MACE-MPA-0 (machine-learned potential) predicts that NiAg2Cu4 (I4mm) has a bulk modulus B of 114 GPa.